{"formula": "orthorhombic Rh₅Al₃", "sg": "#65", "xc": "HSE06 hybrid DFT", "DOS within ~0.2 eV of E_F [states/eV per atom]": 0.322}
{"formula": "tetragonal TaW₇", "sg": "#123", "case": "+2% biaxial strain in the (100) plane, other dimensions held", "xc": "LAK", "DOS within ~0.2 eV of E_F [states/eV per atom]": 0.306}
{"formula": "orthorhombic La₃In₃Si", "sg": "#44", "xc": "r2SCAN meta-GGA", "remark": "doubtful: the average over energy may be far from the value at the Fermi level itself, and can even change the other way", "DOS within ~0.2 eV of E_F [states/eV per atom]": 0.739}
{"formula": "tetragonal VTl₂F₄", "sg": "#139", "xc": "r2SCAN meta-GGA", "DOS within ~0.2 eV of E_F [states/eV per atom]": 0.166, "spin polarisation near the Fermi level [%]": 81.32, "highest spin moment of any atom [μB]": 2.643}
{"formula": "tetragonal LaPt₂SbAs", "sg": "#129", "xc": "HSE06 hybrid DFT", "DOS within ~0.2 eV of E_F [states/eV per atom]": 0.238}
{"formula": "NiAgMn3", "sg": "Cm", "xc": "rev-vdW-DF2", "DOS within ~0.2 eV of E_F [states/eV per atom]": 0.859, "spin polarisation near the Fermi level [%]": -7.45, "highest spin moment of any atom [μB]": 3.316}
{"formula": "Pd2AuAgSn4", "sg": "P-3m1", "case": "on the lattice of Pd2AuCuSn4", "xc": "mBEEF", "DOS within ~0.2 eV of E_F [states/eV per atom]": 0.347}
{"formula": "MnBPb", "sg": "P21/m", "xc": "optPBE-vdW", "DOS within ~0.2 eV of E_F [states/eV per atom]": 0.785, "spin polarisation near the Fermi level [%]": -29.59, "highest spin moment of any atom [μB]": 3.094}
{"formula": "orthorhombic Ru₂Ir₃Ag₃", "sg": "#25", "xc": "HSE06 hybrid DFT", "DOS within ~0.2 eV of E_F [states/eV per atom]": 0.912}
{"formula": "cubic La₆In₂N", "sg": "#225", "xc": "PBEsol+SOC", "DOS within ~0.2 eV of E_F [states/eV per atom]": 0.963}
{"formula": "trigonal GeSnS₂Te₂", "sg": "#164", "xc": "r2SCAN+rVV10", "remark": "doubtful", "DOS within ~0.2 eV of E_F [states/eV per atom]": 0.506}
{"formula": "orthorhombic Cr₂Ir", "sg": "#63", "case": "-3% biaxial strain in the (001) plane", "xc": "mBEEF", "remark": "doubtful: the average over energy may be far from the value at the Fermi level itself, and can even change the other way", "DOS within ~0.2 eV of E_F [states/eV per atom]": 1.152}
{"formula": "rhombohedral Ge₃Si₄C₃", "sg": "#160", "xc": "WC", "remark": "doubtful", "DOS within ~0.2 eV of E_F [states/eV per atom]": 0.143}
{"formula": "orthorhombic Mn₂Co₃Au₃", "sg": "#47", "xc": "SOGGA11", "DOS within ~0.2 eV of E_F [states/eV per atom]": 1.062, "spin polarisation near the Fermi level [%]": -57.03, "highest spin moment of any atom [μB]": 3.494}
{"formula": "RhCo2Ru2Al5", "sg": "P4/mmm", "xc": "optB88-vdW", "remark": "doubtful", "DOS within ~0.2 eV of E_F [states/eV per atom]": 0.493}
{"formula": "orthorhombic Pd₄NiCoSn₂", "sg": "#47", "xc": "HISS", "DOS within ~0.2 eV of E_F [states/eV per atom]": 0.264, "spin polarisation near the Fermi level [%]": 4.94, "highest spin moment of any atom [μB]": 1.925}
{"formula": "rhombohedral V₂TiZr₂N₅", "sg": "#160", "case": "-0.75% uniaxial strain along [0001]", "xc": "SG4", "DOS within ~0.2 eV of E_F [states/eV per atom]": 0.504, "energy difference ΔE with respect to the unstrained lattice [meV per atom]": 0.566, "σ (uniaxial, tension positive) [GPa]": -2.263}
{"formula": "hexagonal close-packed Ti", "xc": "r2SCAN meta-GGA", "DOS within ~0.2 eV of E_F [states/eV per atom]": 0.932, "average Fermi velocity [10⁵ m/s]": 3.118}
{"formula": "orthorhombic Mn₃B₄", "sg": "#71", "xc": "HLE17", "DOS within ~0.2 eV of E_F [states/eV per atom]": 0.282, "spin polarisation near the Fermi level [%]": 5.21, "highest spin moment of any atom [μB]": 2.769, "measured": "ordered moment 2.92 μB (powder, for Mn, Mn at 2(c) site, neutron diffraction)"}
{"formula": "rhombohedral PdPt₂Sb₂", "sg": "#166", "case": "+2% uniaxial strain along [11-20]", "xc": "WC", "DOS within ~0.2 eV of E_F [states/eV per atom]": 0.375}
{"formula": "tetragonal Pd₈Te", "sg": "#139", "case": "+2.25% uniaxial strain along [110]", "xc": "BEEF-vdW", "DOS within ~0.2 eV of E_F [states/eV per atom]": 1.022}
{"formula": "TaNi3", "sg": "Pmmn", "case": "-1% biaxial strain in the (001) plane", "xc": "r2SCAN meta-GGA", "DOS within ~0.2 eV of E_F [states/eV per atom]": 0.576, "energy difference ΔE with respect to the unstrained lattice [meV per atom]": 3.142, "average in-plane stress (tensile positive) [GPa]": -4.077}
{"formula": "hexagonal HfSi", "sg": "#194", "xc": "WC", "DOS within ~0.2 eV of E_F [states/eV per atom]": 0.179, "average Fermi velocity [10⁵ m/s]": 4.324}
{"formula": "CsGaCl3", "sg": "Pm-3m", "xc": "DFT-LDA", "DOS within ~0.2 eV of E_F [states/eV per atom]": 0.173, "G_Hill [GPa]": 19.47, "Young's modulus (Voigt–Reuss–Hill average) [GPa]": 50.49, "elastic constant C11 [GPa]": 67.89, "elastic constant C12 [GPa]": 28.12, "elastic constant C44 [GPa]": 19.20}
{"formula": "ScRhCoGe", "sg": "F-43m", "case": "at 15 GPa", "xc": "MS-B86bl", "DOS within ~0.2 eV of E_F [states/eV per atom]": 0.285, "average Fermi velocity [10⁵ m/s]": 4.989, "spin polarisation near the Fermi level [%]": 89.22, "highest spin moment of any atom [μB]": 1.086}
{"formula": "tetragonal V₄CrMn", "sg": "#123", "xc": "DFT (PBEsol)", "DOS within ~0.2 eV of E_F [states/eV per atom]": 0.855}
{"formula": "monoclinic Ta₂IrAl₅", "sg": "#12", "case": "+1.2% uniaxial strain along [010]", "xc": "HSE06 hybrid DFT", "DOS within ~0.2 eV of E_F [states/eV per atom]": 0.408, "energy difference ΔE with respect to the unstrained lattice [meV per atom]": 1.726, "σ (uniaxial, tension positive) [GPa]": 2.821}
{"formula": "hexagonal Pd₂AgCu₂In", "sg": "#187", "case": "at 12 GPa", "xc": "DFT-LDA", "DOS within ~0.2 eV of E_F [states/eV per atom]": 0.342}
{"formula": "Ta2Co", "sg": "I4/mcm", "case": "+3% uniaxial strain along [110], other dimensions held", "xc": "mTASK", "remark": "doubtful: the average over energy may be far from the value at the Fermi level itself, and can even change the other way", "DOS within ~0.2 eV of E_F [states/eV per atom]": 0.818}
{"formula": "tetragonal BaRhIrSn₂", "sg": "#119", "case": "+2.4% biaxial strain in the (100) plane, other dimensions held", "xc": "SCAN", "DOS within ~0.2 eV of E_F [states/eV per atom]": 0.397}
{"formula": "tetragonal Sr₂HfTiSe₆", "sg": "#99", "xc": "SCAN", "DOS within ~0.2 eV of E_F [states/eV per atom]": 0.144}
{"formula": "hexagonal TiC", "sg": "#194", "xc": "HSE06 hybrid DFT", "DOS within ~0.2 eV of E_F [states/eV per atom]": 0.166, "average Fermi velocity [10⁵ m/s]": 6.248}